DFT results

When Cl diffusion along a Σ9 symmetric tilt grain boundary in bcc Mo with (221) boundary plane and [1-10] tilt axis is calculated with DFT-r2SCAN (remark: this method missed its lab check), the segregation energy, E_seg, with respect to the most stable bulk site in Mo (negative for attraction) is -2.41 eV.

When oxygen interfacial diffusion at the coincidence-lattice interface of Mo(110) against N-terminated TiN(111) (14:13 lattice match, 0.8° rotation, strains of 0.2% and -2.7% in TiN) is calculated with RPBE (remark: the same calculation in r2SCAN missed its lab check; an idealized interface), the segregation energy, E_seg, with respect to the most stable bulk site in Mo (negative for attraction) is -1.80 eV.